With r2SCAN meta-GGA, we obtain for the scandium chromium aluminum carbide Sc2Cr4Al3C3 (space group No. 15) an E_form of -0.41 eV/atom.

With r2SCAN meta-GGA, we obtain for TaBO4 (space group I41/amd) a Pugh's ratio B/G of 1.75, a speed of sound (longitudinal) of 8.12 km/s, a transverse acoustic velocity of 4.63 km/s, an average acoustic velocity of 5.14 km/s, a T_Debye of 741 K and a minimum lattice thermal conductivity of 2.3 W/m·K.

Calculations on K4CuNi3F12 (space group I4/mmm) with r2SCAN+U yield a 3p orbital population per K atom (occupied states) of 6.0, a potassium 3p band centre (filled states only, valence band top at zero) of -11.26 eV, a 3d orbital population per Cu atom (occupied states) of 9.1, a copper 3d band centre (filled states only, valence band top at zero) of -3.46 eV, a 3d orbital population per Ni atom (occupied states) of 8.1 and a nickel 3d band centre (filled states only, valence band top at zero) of -2.34 eV.

With r2SCAN meta-GGA, we obtain for Ho2NiSn6 intermetallic (space group No. 65) a DOS at the Fermi level (SOC included) of 0.32 per eV per atom.

With r2SCAN+rVV10, we obtain for BaAu2Bi2 intermetallic (space group No. 11) a main component Vzz of the EFG tensor at Ba of -1.77 ×10²¹ V/m², a η of the EFG at Ba of 0.83, a size of the Ba NMR quadrupolar coupling CQ of 10.1 MHz and a highest nuclear quadrupole resonance frequency of barium of 5.60 MHz.

With r2SCAN meta-GGA, we obtain for K3NiO2 (space group P42/mnm) a volume magnetization μ0M of 0.092 T.

Calculations on the sodium chromium uranium sulfide Na2Cr2US6 (space group No. 12) with r2SCAN shifted to the HSE06 gap yield a computed onset–gap separation (E_onset − E_gap) of 0.09 eV, a direct absorption onset at α = 10 μm⁻¹ of 2.80 eV, an α_dir(589 nm) of 2.6 per μm and a limiting efficiency of a 0.5-micrometre-thick solar cell based on the direct absorption spectrum of 23.6 %.

With r2SCAN meta-GGA, we obtain for the hafnium nitride Hf6N (space group No. 162) a closest Hf–N contact distance of 2.24 Å.

Calculations on YCo6Sn6 intermetallic (space group No. 191) with r2SCAN meta-GGA yield an Y-4d N(EF) per eV per Y atom of 0.63, a Co-3d N(EF) per eV per Co atom of 0.91, a Sn-5s N(EF) per eV per Sn atom of 0.048 and a Sn-5p N(EF) per eV per Sn atom of 0.19.

Calculations on the titanium nickel phosphide TiNiP (space group No. 62) with r2SCAN meta-GGA (remark: metallic, and in good metals electrons carry most of the heat) yield an electronic part of the thermal conductivity at 300 K derived from the electrical resistivity via the W–F law of 8.5 W/m·K, a Pugh's ratio B/G of 1.93, a speed of sound (longitudinal) of 7.48 km/s, a transverse acoustic velocity of 4.14 km/s, an average acoustic velocity of 4.61 km/s, a T_Debye of 595 K and a minimum lattice thermal conductivity of 1.6 W/m·K.

Calculations on NaGdCoWO6 (space group P21) with r2SCAN+U yield a maximum integrated spin magnetization within an atomic sphere of 6.86 μB and an energy of the lowest competing magnetic order relative to the lowest altermagnetic order of -1.4 meV per magnetic atom.

With r2SCAN+U+rVV10, we obtain for the thallium silver copper chloride Tl2AgCuCl6 (space group No. 139) a Tl-6s N(EF) per eV per Tl atom of 0.00, a Tl-6p N(EF) per eV per Tl atom of 0.001, an Ag-4d N(EF) per eV per Ag atom of 0.35, a Cu-3d N(EF) per eV per Cu atom of 0.19 and a Cl-3p N(EF) per eV per Cl atom of 0.16.

With r2SCAN shifted to the HSE06 gap with spin–orbit coupling, we obtain for lead(II) hexacyanoferrate(II) (space group No. 147) a refractive index at 589 nm (E ⊥ c) of 2.11 and a n (E ∥ c, λ = 589 nm) of 2.01.

Calculations on SrPd3 intermetallic (space group No. 166) with r2SCAN meta-GGA yield a Pd–Pd nearest-neighbor distance of 2.72 Å and a closest Sr–Pd contact distance of 3.13 Å.

With r2SCAN+rVV10, we obtain for C12H5Cl2F4Hg2NO2 (space group No. 4) an energy above the convex hull of 435 meV per atom, a cohesive energy of 4.71 eV/atom, a crystal density of 3.41 g/cc and a ΔHf (incl. SOC) of -0.342 eV/atom.

Calculations on Hf2MoPt intermetallic (space group No. 225) with r2SCAN meta-GGA yield a free-carrier plasma frequency of 3.25 eV, a root mean square (RMS) electron velocity on the Fermi surface of 4.66 ×10⁵ m/s and a product of resistivity and mean free path of 22.8 ×10⁻¹⁶ Ω m².